First-principles data

WSeTe (P3m1), -3.6% biaxial strain in the (0001) plane, other dimensions held / HSE06@PBE / calculated smallest valence-to-conduction band gap at the same k-point: 1.165 eV